First-principles data

The (1 0 0) surface plane of SrTiIr intermetallic [P4/nmm] (4.3 Å slab) was studied in r²SCAN, where its calculated band-gap energy equals 0.00 eV. ordered PbS0.2Te0.8 [Immm] was studied in BLYP, where its calculated band-gap energy equals 0.81 eV. The (10-10) surface of Mg3Ir2PtIn3 [P-62m] (19.7 Å film) was studied in r²SCAN+SOC, where its calculated band-gap energy equals 0.00 eV. A (100)-oriented film of LaPtAuAl2 intermetallic (roughly 9 angstroms thick, using the ordered phase's crystallographic axes, outermost aluminum atoms replaced by gallium) was studied in HSEsol, where its calculated band-gap energy equals 0.00 eV. Within HSE06, terbium silver telluride (TbAgTe2) [P-421m] (remark: not the ground state; doubtful) is found to have a calculated band-gap energy of 1.47 eV. BeZn3S4 [P-43m] was studied in r²SCAN, where its calculated band-gap energy equals 3.43 eV. Within HSE12s, the (110) surface of Rb2KOCl [Cmcm] (7.9 Å film) is found to have a calculated band-gap energy of 1.69 eV. an AlBP2(1 0 0) slab [Pmn21] (12.1 Å slab) was studied in HISS, where its calculated band-gap energy equals 2.36 eV.